| formula | symmetry | system | method | result | lab value |
|---|---|---|---|---|---|
| hexagonal CoMn3Ti2 | P6_3/mmc, #194 | treated as non-magnetic | r2SCAN meta-GGA | energy of formation 0.0 eV/atom | - |
| MgCd3Te4 | I-42m | (102) surface | the study of adsorption in HSE06+D4 (starting from r2SCAN's structures) | adsorption energy of O by HSE06+D4 1.49 eV; adsorption energy of S by HSE06+D4 0.37 eV; adsorption energy of O less that of S by HSE06+D4 1.11 eV | - |
| Hf5As4 | Cmce | - | r2SCAN meta-GGA | density 11.62 g/cm³; cohesive energy 5.77 eV/atom; states at Fermi level 0.47 per eV per atom | - |
| cubic MoNa2O4 | - | - | HSE06 hybrid DFT | calculated least direct gap 6.16 eV; calculated band gap with spin-orbit coupling 6.13 eV; density 3.61 g/cm³; energy above competing phases -107 meV/atom | optical gap = 4.57 eV (absorption edge from [F(R)hv]^2 plot, UV-Vis diffuse reflectance), density = 3.6 g/cm³ (cubic, H1_1 type) |
| monoclinic Sn9As6OS2(1 3 2) | Cm, #8 | - | r2SCAN meta-GGA | surface energy 0.4 J/m2 | - |
| tetragonal Al2GaHf | I4/mmm, #139 | - | r2SCAN meta-GGA | shear modulus 89 GPa; Young's modulus 213 GPa | - |
| monoclinic BeAgNaSiS4 | Pc, #7 | - | r2SCAN meta-GGA | volume 20 Å³/atom | - |
| MgBAsO5 | P21/c | - | a fit to the RPA's screening (on r2SCAN's bands) | inverse range of the screening 1.49 Å⁻¹ | - |
| Li2CdCl4 | Fd-3m | - | r2SCAN+rVV10, averaged at 300 K | mean hole mass 2.02 mₑ | - |
| AlIrCl6 | Fdd2 | - | HSE06 hybrid DFT | calculated least direct gap 3.84 eV; calculated band gap with spin-orbit coupling 3.74 eV | - |
| orthorhombic PtNiFe | Cmcm, #63 | neutral vacancy on the iron sublattice (V_Fe) | r2SCAN meta-GGA | change of the net moment by a vacancy -3.51 μB | - |
| zinc-blende InP(1 1 0) | - | - | the study of adsorption in HSE06+D4 (starting from r2SCAN+rVV10's structures) | adsorption energy of O by HSE06+D4 1.04 eV; adsorption energy of S by HSE06+D4 0.09 eV; adsorption energy of O less that of S by HSE06+D4 0.95 eV | - |